According to DFT (PBEsol), CsZnIrCl6 (P312) has a shear modulus (VRH average) of 9.07 GPa, an E_Hill of 23.83 GPa, an elastic stiffness constant C11 of 43.13 GPa, an elastic stiffness constant C12 of 18.57 GPa and an elastic stiffness constant C13 of 12.33 GPa.
At the PET-OMat-S (machine-learned potential) level, RuCo3Ge3Si (R3, no. 146) shows a shear modulus (VRH average) of 72.25 GPa, an E_Hill of 188.3 GPa, an elastic stiffness constant C11 of 255.2 GPa, an elastic stiffness constant C12 of 116.0 GPa, an elastic stiffness constant C13 of 98.96 GPa and an elastic stiffness constant C33 of 295.9 GPa.
At the DFT (r2SCAN) level, InBi2 (P6/mmm, no. 191) (under uniaxial strain of +0.8% in the [1-100] direction) (remark: doubtful) shows an avg. Fermi velocity v_F of 10.68 10⁵ m/s.
According to vdW-DF-C09, Li2TiBr6 (P-31m, no. 162) has an average volume per atom of 24 Å^3/atom.
At the MACE-MPA-0 (machine-learned potential) level, K2InBiBr6 (R3, no. 146) (remark: without LO-TO splitting) shows a highest phonon wavenumber at q = 0 (without LO–TO splitting) of 141 1/cm.
According to DFT (PBEsol), CuAu5 (C2/m, no. 12) has a DOS near E_F (about ±0.2 eV) of 0.283 states/eV per atom.
At the DFT (r2SCAN) level, SiGe7P16 (R-3) shows a DOS near E_F (about ±0.4 eV) of 0.212 states/eV per atom.
According to optB86b-vdW, Sn4Ge7C5 (Pm, no. 6) has a DOS near E_F (about ±0.4 eV) of 0.274 states/eV per atom.
According to PET-OMat-S (machine-learned potential), RuAl2 (I4/mmm, no. 139) ((100) in-plane biaxial strain of -1.5%) has an average volume per atom of 14 Å^3/atom.
At the DFT (r2SCAN) level, Hf2VIn (P4/mmm) shows a formation enthalpy of -0.1 eV/atom.
At the rev-vdW-DF2 level, SbAs5S3Se6 (Cm) (+1.5% uniaxial strain along [100]) shows a strain energy per atom of 1.347 meV/atom and a uniaxial normal stress (compression negative) of 1.282 GPa.
According to DFT (PBEsol), ordered Sc0.25Ga0.5Al0.25N (Pm, no. 6) (under +4.5% shear between [100] and [010]) has an effective mass of electrons of 0.28 m_e.
According to DFT (r2SCAN), Ni2Pd4Au3In3 (P3m1, no. 156) (at the lattice parameters of Ni2Pd4Cu3In3) has a DOS near E_F (about ±0.4 eV) of 0.468 states/eV per atom.
At the DFT (r2SCAN) level, chi-WCo3 ((0001) in-plane biaxial strain of +1.2%) shows a DOS near E_F (about ±0.2 eV) of 0.597 states/eV per atom, a spin polarization ratio near the Fermi energy of 21.22 % and a maximum spin magnetic moment on a single atom of 0.737 Bohr magnetons.
At the DFT (PBEsol) level, ordered AgAl0.25Ga0.75Te2 (C2, no. 5) shows an effective mass of electrons of 0.05 m_e.
According to DFT (r2SCAN), ordered Ba0.25Sr0.75O2 (Pmm2, no. 25) (under +2.25% shear between [001] and [100]) has a median of the energy distribution of optical transitions of 9.927 eV, a strain energy per atom of 1.053 meV/atom and a shearing stress of 0.809 GPa.
According to SCAN, ZrPdAuIn (F-43m) (+2% biaxial strain in the (111) plane) has a DOS near E_F (about ±0.2 eV) of 0.429 states/eV per atom and an avg. Fermi velocity v_F of 6.224 10⁵ m/s.
At the DFT (r2SCAN) level, HfNiGa (P-62m, no. 189) (under uniaxial strain of +3% in the [0001] direction) shows an average strain perpendicular to the loading direction of -1.180 %.
At the rVV10 level, TaSe5 (Cmcm, no. 63) (under an applied pressure of 4.5 GPa) shows an average volume per atom of 22 Å^3/atom.
At the CHGNet 0.3.0 (machine-learned potential) level, BaSnV2O8 (P-3m1, no. 164) shows an average volume per atom of 17 Å^3/atom.
At the TASK level, C16H30Si2 (P-1, no. 2) shows a harmonic average of the effective mass of holes over crystal directions of 3.122 m_e.
At the DFT (PBEsol) level, Zr2TaVGe2 (Immm, no. 71) (remark: without LO-TO splitting) shows a highest phonon wavenumber at q = 0 (without LO–TO splitting) of 301 1/cm.
At the DFT (r2SCAN) level, Fe2Mn (C2/m, no. 12) (under uniaxial strain of +3% in the [010] direction) shows a total magnetic moment per atom of 0.0 μB/atom.
At the DFT (PBEsol) level, Pb4MnSe4Te (I-4, no. 82) shows a calculated band gap of 0.2 eV.